With r2SCAN, we obtain for Mn3FeCo4 [P4/mmm] an a* value of 2. Calculations on tetragonal intermetallic Co8Ir [I4/mmm, tetragonal] with r2SCAN yield an a* value of -2, a colour coordinate b* of 5 and a chroma in the CIE L*a*b* colour space of 5. With r2SCAN, we obtain for ReSi [P213] a colour coordinate b* of 0.00. Calculations on tetragonal cobalt aluminum silicide Co4Al3Si [P4/mmm, tetragonal] with r2SCAN yield a chroma in the CIE L*a*b* colour space of 4. Calculations on A15 trivanadium silicide with r2SCAN yield a chroma in the CIE L*a*b* colour space of 1. Calculations on cubic titanium tin hydride Ti3SnH [Pm-3m, cubic] with r2SCAN yield an a* value of -4. Calculations on monoclinic intermetallic Pd7Al3 [C2/m, monoclinic] with r2SCAN yield an a* value of 0.00. Calculations on tetragonal barium chromium phosphide BaCr2P2 [I4/mmm, tetragonal] with r2SCAN yield an a* value of -3. With r2SCAN, we obtain for monoclinic tantalum sulfide Ta2S3 [P21/m, monoclinic] a colour coordinate b* of -2. Calculations on cubic intermetallic Cu7Ag [Fm-3m, cubic] with r2SCAN yield a colour coordinate b* of 9 and a chroma in the CIE L*a*b* colour space of 9. With r2SCAN, we obtain for Fe2As [P4/nmm] a chroma in the CIE L*a*b* colour space of 7. With r2SCAN, we obtain for tetragonal intermetallic NbPd6In [P4/mmm, tetragonal] a colour coordinate b* of 3. With r2SCAN, we obtain for UMn2Si2 [I4/mmm] a perceptual lightness L* of 76, an a* value of 1, a colour coordinate b* of 5 and a chroma in the CIE L*a*b* colour space of 5.